Calculated properties

AgAs2CuTe2 (space group Pmn21) was studied in SCAN, where its calculated band gap equals 0.00 eV.
Within DFT-PBE, AsFMo (space group R3m) (remark: doubtful) is found to have a hole mass (harmonic mean over directions) of 1.748 m_e.
Within DFT-PBE, the (100) surface of HfO2 (hafnium oxide) (space group P42/nmc) (7.1 Å thick film) is found to have an ionization potential of 5.80 eV.
A neutral germanium monovacancy (site 3 of 3) in GeSi (space group Cm) (32-atom host supercell, Ge-rich regime) was studied in MACE-MPA-0 (machine-learned potential), where its formation energy equals 2.46 eV.